Computed values

Task: estimate the PET-OMat-S+D3(BJ) (machine-learned potential) result for ScSbSe2Te [R3m].
Answer: shear modulus (Hill average) 28.92 GPa, Young's modulus (Hill average) 71.55 GPa, elastic constant C11 84.22 GPa, elastic constant C12 23.64 GPa, elastic constant C13 28.82 GPa and elastic constant C33 77.40 GPa

Task: estimate the PET-MAD-S 1.6 (machine-learned potential) result for In2YAlN4 [Cm].
Answer: shear modulus (Hill average) 51.43 GPa, Young's modulus (Hill average) 137.3 GPa, Poisson's ratio (Hill average) 0.334, longitudinal speed of sound in a polycrystal 6.043 km/s, transverse speed of sound in a polycrystal 3.014 km/s and elastic Debye temperature 410.8 K

Q: What does PET-OMat-S (machine-learned potential) give for the Co-Pt-Ni compound CoPt2Ni [#65]?
A: The shear modulus (Hill average) is 93.89 GPa, the Young's modulus (Hill average) is 240.1 GPa, the Poisson's ratio (Hill average) is 0.279, the longitudinal speed of sound in a polycrystal is 4.404 km/s, the transverse speed of sound in a polycrystal is 2.440 km/s and the elastic Debye temperature is 341.0 K.

Task: estimate the PET-MAD-S 1.6 (machine-learned potential) result for In2PAs [#5].
Answer: shear modulus (Hill average) 26.77 GPa, Young's modulus (Hill average) 69.92 GPa, Poisson's ratio (Hill average) 0.306, Vickers hardness (empirical estimate) 4.043 GPa, longitudinal speed of sound in a polycrystal 4.310 km/s and transverse speed of sound in a polycrystal 2.280 km/s

Q: What does LDA give for wurtzite CdSe?
A: The shear modulus (Hill average) is 14.73 GPa, the Young's modulus (Hill average) is 40.90 GPa and the energy relative to the zinc blende structure is 2.02 meV/atom.
In experiments on CdSe (P63mc), the shear modulus is 15.3 GPa and the Young's modulus is 50 GPa.

Q: What does SevenNet-0 (machine-learned potential) give for the Er-Hg-Sn compound ErHgSn [#216]?
A: The shear modulus (Hill average) is 4.69 GPa, the Young's modulus (Hill average) is 13.73 GPa, the elastic constant C11 is 66.16 GPa, the elastic constant C12 is 59.47 GPa, the elastic constant C44 is 5.89 GPa and the Poisson's ratio (Hill average) is 0.463.

Task: estimate the SevenNet-l3i5 (machine-learned potential) result for the potassium silver telluride K5AgTe3 [#189].
Answer: shear modulus (Hill average) 3.48 GPa, Young's modulus (Hill average) 8.97 GPa, elastic constant C11 17.97 GPa, elastic constant C12 10.14 GPa, elastic constant C13 0.39 GPa and elastic constant C33 11.67 GPa

Task: estimate the MACE-MPA-0 (machine-learned potential) result for FeBiO2S [#99] (remark: not the ground state).
Answer: shear modulus (Hill average) 38.80 GPa, Young's modulus (Hill average) 104.5 GPa, elastic constant C11 181.3 GPa, elastic constant C12 91.51 GPa, elastic constant C13 80.46 GPa and elastic constant C33 159.2 GPa